Crystal & Space group & System & Theory & Result \\
\hline
Rb2SrCaAsP & Pm & - & DFT-HSE06 & minimum distance from As to its nearest neighbors 3.042 angstrom; distance from As to its farthest first-shell neighbor 3.433 angstrom \\
ordered Hf₂.₅Zr₀.₅Se₄ & P1 & +0.5% uniaxial deformation along [001] & WC & calculated band gap 0.00 eV \\